DFT results

crystal, space group, system, method, result
Zr4AuGa, #124, "neutral Zr-on-Au antisite, cell size N_atoms = 24", LDA, density of states within about 0.4 eV of the Fermi level 1.197 states/eV per atom
Co4N, #221, "Zn substituting for Co (12-fold site), substituted fraction x = 1/32", LDA, density of states within about 0.4 eV of the Fermi level 1.220 states/eV per atom; spin polarisation near the Fermi level -59.35 %; net spin moment of the cell 44.19 μB; largest spin moment on one atom 1.863 μB
Ca8As5S, #82, -, PBEsol+D3(BJ), density of states within about 0.4 eV of the Fermi level 0.483 states/eV per atom
Ti2PdSi2, #127, "neutral Si-on-Pd antisite, cell size N_atoms = 30", PBEsol, density of states within about 0.4 eV of the Fermi level 0.615 states/eV per atom
Au2Zn2Al, #13, -, PBEsol, density of states within about 0.4 eV of the Fermi level 0.287 states/eV per atom
B27 TiSi, -, "Cd substituting for Si, substituted fraction x = 1/16", MGGAC, density of states within about 0.4 eV of the Fermi level 0.436 states/eV per atom
LiUFe4P4, Cmmm, -, LDA, density of states within about 0.4 eV of the Fermi level 0.918 states/eV per atom
Sc3ZnO, Pm-3m, -, LDA, density of states within about 0.4 eV of the Fermi level 0.535 states/eV per atom